Computed values

Compound	Symmetry	experimental value	Method	Result
NaYZn2F8	I422	-	hybrid DFT (HSE06)	calculated least direct gap 7.39 eV
Hf2AlSi2	Pbam	-	DFT (r2SCAN)	volume 16.7 Å³ per atom
Mn2Fe7(11-22) surface	P-3m1	-	DFT (r2SCAN)	surface energy 2.24 J/m²
scheelite-type BaMoO4	I41/a	-	derived from the RPA on formation and cohesion (on r2SCAN's orbitals)	formation energy per O atom by the RPA -3.98 eV
HgAu2SiSe2S2	C2	-	DFT (r2SCAN)	shear modulus 12 GPa; Young's modulus 32 GPa
NaAlTe2(110) surface	I4/mcm	-	r2SCAN+rVV10	surface energy 0.26 J/m²
Cu2B2SeS3	C2	-	DFT (r2SCAN)	shear modulus 64 GPa; Young's modulus 163 GPa
beta-AgGaO2	-	band gap = 2.18 eV (β, cristobalite structure)	hybrid DFT (HSE06)	calculated band gap 1.86 eV